1. reaction Ru(C6H6)(tmm)* → Ru(cyclo[CCHCHCHCHCH])(tmm)* + H* on Ru(0001) precovered with 10.1 H per nm², 1.59 nm² cell, tmm: trimethylenemethane: harmonic transition-state theory on RPBE//rev-vdW-DF2 (remark: the barrier may be too high, as the path starts above the reactants' lowest state; the search may have missed a lower arrangement of the layer; any barrier to entering the layer is left out; may be too fast, as any rise to the separated fragments isn't counted) log10(reaction probability per collision from the gas) at 300 °C, site blocking by the layer ignored -12.1
2. the reaction MoO2Cl2* → MoO2Cl* + Cl* on Si-terminated Mo3Si(110) precovered with 17.7 Mo per nm², 1.35 nm² cell: harmonic transition-state theory on RPBE//rev-vdW-DF2 (remark: may be too fast, as any rise to the separated fragments isn't counted) reactive sticking coefficient at 300 °C (log10) 0.0
3. reaction Rh(EtCp)(cod)* → Rh(cod)* + (EtCp)* on Rh(211) precovered with 7.9 NH per nm², 1.78 nm² cell, cod: 1,5-cyclooctadiene: harmonic transition-state theory on r2SCAN+rVV10//rev-vdW-DF2 (remark: the same calculation in rev-vdW-DF2 missed its lab check on clean surfaces' barriers; any barrier to entering the layer is left out; only an estimate, as no saddle converged; the slab's lower magnetic state isn't used; may be too fast, as any rise to the separated fragments isn't counted) log10(reaction probability per collision from the gas) at 300 °C, site blocking by the layer ignored -2.6
4. the reaction NH3* → NH2* + H* on Mo(110) precovered with 3.6 PF3 per nm², 1.12 nm² cell: harmonic transition-state theory on rev-vdW-DF2 (remark: this method missed its lab check on clean surfaces' barriers; any barrier to entering the layer is left out) log10(reaction probability per collision from the gas) at 300 °C, site blocking by the layer ignored 0.0
5. SiH2Cl2* dissociation into SiH2Cl* and Cl* on Si-terminated TaSi2(10-12) with 17.7 preadsorbed Ta atoms per nm², 1.53 nm² cell: harmonic transition-state theory on optB88-vdW//rev-vdW-DF2 (remark: the same calculation in rev-vdW-DF2 missed its lab check on clean surfaces' barriers; the layer has a lower arrangement that the search missed; the surface itself rearranges; further bonds break past the saddle) reactive sticking coefficient at 300 °C (log10) 0.0
6. reaction Ir(MeCp)(cod)* → Ir(MeCp)* + cod* on Ir(211) precovered with 7.7 O per nm², 1.82 nm² cell, cod: 1,5-cyclooctadiene: harmonic transition-state theory on rev-vdW-DF2 (remark: this method missed its lab check on clean surfaces' barriers; DFT didn't follow the whole path; may be too fast, as any rise to the separated fragments isn't counted) log10(reaction probability per collision from the gas) at 300 °C, site blocking by the layer ignored 0.0
7. RhCl3* dissociation to RhCl2* and Cl* on the Al/Rh-terminated RhAl(110) surface at a preadsorbed H coverage of 11.9 nm⁻², 1.01 nm² cell: harmonic transition-state theory on RPBE//rev-vdW-DF2 (remark: any barrier to entering the layer is left out; may be too fast, as any rise to the separated fragments isn't counted) log10(reaction probability per collision from the gas) at 300 °C, site blocking by the layer ignored 0.0
8. reaction Ni(CH2CHCH2)(Cp)* → Ni(cyclo[CCHCHCHCH])(CH2CHCH2)* + H* on Ni-terminated δ-Ni2Si(100) (axes b < a < c) precovered with 7.6 H per nm², 1.05 nm² cell: harmonic transition-state theory on r2SCAN+rVV10//rev-vdW-DF2 (remark: the same calculation in rev-vdW-DF2 missed its lab check on clean surfaces' barriers; the layer rearranges into a higher form than its reference, and a lower one may exist; DFT didn't follow the whole path; may be too fast, as any rise to the separated fragments isn't counted) log10(reaction probability per collision from the gas) at 300 °C, site blocking by the layer ignored 0.0